compound; symmetry; case; functional; remark; result
La₆NO₅; #12; neutral O vacancy (site 1 of 3), 36-atom cell; DFT-r2SCAN; -; "average displacement of first-nearest-neighbor atoms away from the defect site 0.069 angstrom; largest displacement of a host atom 0.077 angstrom"
Ba₃ZrRu₂O₉; #194; substitutional Bi on the Ru site, 1 in 4; DFT-r2SCAN; -; substitutional energy 1.5 eV
BaPdP; P-6m2; (11-20) surface, 10.4 Å film; optB88-vdW; -; calculated E_gap 0.0 eV
(001) CrAu₈Ag₂ surface; #2; 7.6 Å film; DFT-r2SCAN; not the ground state; "mean density of states in a window of roughly ±0.2 eV centred on EF 0.326 states/eV per atom; electron spin polarization in an energy window around EF 5.17 %; maximum site-projected spin moment 3.974 Bohr magnetons"
(110) ZrNi₅Al₄ surface; #123; 8.2 Å film; N12; -; mean density of states in a window of roughly ±0.2 eV centred on EF 0.690 states/eV per atom
Mg2ZnSb2; P3m1; neutral Mg-on-Zn antisite, 45-atom cell, from the pure elements; DFT-r2SCAN; -; E_f -0.8 eV
InGa₃TeSe₃; #156; substitutional Bi on the Te site, 1 in 4; r²SCAN+rVV10; doubtful: it includes the strain energy of another functional's geometry; substitutional energy 1.5 eV
SrRuIrSi₂; #119; -; DFT-r2SCAN; -; mean density of states in a window of roughly ±0.4 eV centred on EF 0.386 states/eV per atom
Hf3ZrS5Se3; P3m1; Bi substituting for Hf (site 2 of 3), 1 in 9; SevenNet-0+D3(BJ) (machine-learned potential); -; substitutional energy 4.3 eV
KHO; P21/c; neutral O vacancy, 24-atom cell, from the pure elements; mBEEF; doubtful: it includes the strain energy of another functional's geometry; E_f 3.9 eV
(110) CrCo₄ surface; #87; 3.9 Å film; MEAM (force field); -; surface energy 2.2 J m⁻²
La₂Co₃CuAs₄; #115; substitutional Al on the As site (site 2 of 3), 5% Al; PBEsol+DMFT; -; "max. long-lived d moment (PM state) 0.834 Bohr magnetons; instantaneous d-shell moment (maximum over sites) 1.568 Bohr magnetons"
BeGaAlTe₄; #82; neutral Ga-on-Al antisite defect, 35-atom cell, from the pure elements; r²SCAN-L; doubtful: it includes the strain energy of another functional's geometry; E_f 0.4 eV
mcbirneyite (Cu₃V₂O₈); -; substitutional Ta on the vanadium site, 1 in 4; DFT-r2SCAN; -; "total magnetic moment per cell 6 Bohr magnetons; maximum site-projected spin moment 0.699 Bohr magnetons"
(001) SrGeSe₃ surface; #12; 4.7 Å film; MS-B86bl; doubtful: it includes the strain energy of another functional's geometry; surface energy 0.0 J m⁻²
Ga₄Al₂P₃Sb₃; #6; neutral Ga-on-Sb antisite defect (next to 1 Al and 3 Ga), 24-atom cell, from the pure elements; r²SCAN+SOC; doubtful; E_f 1.0 eV
MgPSe₃; -; substitutional Si on the P site in a sheet, 12.5% Si; DFT-r2SCAN; -; "vertical distance between the top and bottom atoms 3.494 angstrom; average distance from the impurity site to the 4 nearest atoms 2.244 angstrom; relative variation of the area per atom -0.030 %"
NbPt₁₂Al₃; #123; neutral Pt vacancy (site 1 of 5), 32-atom cell; DFT-r2SCAN; -; mean density of states in a window of roughly ±0.4 eV centred on EF 0.417 states/eV per atom
Ti₅Se₃S; #8; -; DFT-PBEsol; -; "mean density of states in a window of roughly ±0.4 eV centred on EF 0.732 states/eV per atom; ΔE_mix vs. I4/m Ti₅Se₄ and I4/m Ti₅S₄ 1.999 meV/atom"
Mn2As2O7; C2/m; (110) surface, 10.4 Å film; HLE17; not the ground state; magnetization M 0.9 μ_B/atom
Cd₃ZnSSe₃; #6; neutral Se vacancy (site 1 of 3), 32-atom cell; DFT-HSE06; -; "calculated largest spacing between adjacent energy levels near the Fermi level 2.083 eV; calculated E_gap (HOMO-LUMO) 2.083 eV"
NaHCN₂; #57; -; CAM-B3LYP; -; "calculated largest spacing between adjacent energy levels near the Fermi level 8.450 eV; calculated E_gap (HOMO-LUMO) 8.450 eV"
(112̄0) MgB surface; #166; 6.2 Å film; vdW-DF3-opt1; doubtful: it includes the strain energy of another functional's geometry; surface energy 1.7 J m⁻²
(010) RbNa₂Bi surface; #59; 10.8 Å film; DFT-HSE06; -; calculated minimum direct band gap 0.528 eV